the gas-phase protolysis SiHBr3 + H2 → SiH2Br2 + HBr; ωB97X-D3(BJ); Si–Br bond distance (reacting bond, first reactant) 2.19 Å; Mayer bond order (MBO) of the reactive Si–Br bond in the first reactant 1.22; Hirshfeld charge q_Si in reactant 1 0.28 e; interatomic distance of the second reactant's H–H bond involved in the reaction 0.76 Å; second-reactant H–H Mayer bond order for the bond that reacts 1.00